Calculated properties

When hexagonal SrHOF (No. 186) is calculated with DFT (PBEsol), the mean atomic volume is 13.1 Å³ per atom. We ran MACE-MPA-0 (machine-learned potential) on tetragonal Pb₂ZnS₃ (No. 139) and found that its mean atomic volume is 26.3 Å³ per atom. We ran hybrid DFT (HSE06) on orthorhombic TaNiB (No. 63) (at 2 GPa) and found that its mean atomic volume is 10.9 Å³ per atom. We ran MACE-MPA-0 (machine-learned potential) on monoclinic SrPb₄O₅ (No. 12) and found that its mean atomic volume is 19.9 Å³ per atom.